DFT results

When rhombohedral CaLa2Ag2Al7 (R3m) is calculated with optB88-vdW (remark: doubtful: it includes the strain energy of another functional's geometry), the alloy formation enthalpy from the R-3m parent compounds Ca3Ag2Al7 and La3Ag2Al7 is 2.869 meV/atom.

When Ca2LaAg2Al7 (R-3m) is calculated with r2SCAN-L (remark: doubtful: it includes the strain energy of another functional's geometry), the alloy formation enthalpy from the R-3m parent compounds Ca3Ag2Al7 and La3Ag2Al7 is -1.210 meV/atom.